Simulation summary

HfNb3O8 (Pmm2, #25) by vdW-DF-cx => calculated bandgap energy 0.00 eV
Cs2AgYI6 (Fm-3m) by GGA-PBEsol => VRH shear modulus G 8.35 GPa, modulus of elasticity (Hill average) 22.21 GPa, c11 35.18 GPa, c12 15.16 GPa, c44 7.39 GPa
VWS2Se2 (P-6m2, #187) by PBE+D3(BJ) => density ρ 6.921 g/cm³, average distance from each atom to its closest neighbor 2.440 Å, cell length a 3.207 Å, cell length c 12.30 Å, mean V-site bond distance (CN = 6) 2.461 Å
HfPtSi (F-43m, #216) by GGA-PBEsol => hole effective mass mh* harmonically averaged over directions 0.437 m0, VRH shear modulus G 71.40 GPa, modulus of elasticity (Hill average) 188.8 GPa, c11 248.4 GPa, c12 141.5 GPa